RPBE run on Cu self-diffusion along the coincidence interface of Cu(111) with N-terminated TiN(111), matched at 4:3 surface cells, rotated by 30°, TiN strained by -2.4% and -2.4% (remark: the same calculation in r2SCAN missed its lab check; an idealized interface; may depend on the cell's width) finished: Cu self-interstitial formation energy = 2.27 eV